Task: estimate the DFT-LDA result for Sb substituting for S (site 5 of 6) in anorpiment (As2S3) [P-1] (1 in 24) (remark: doubtful: it includes the strain energy of another functional's geometry).
Answer: substitution energy 1.6 eV